DFT results

We ran MACE-MPA-0 (machine-learned potential) on BiGa2Rh4Nb4Sb in I-4 (remark: without LO-TO splitting) and found that its top zone-centre optical mode is 223 cm^-1.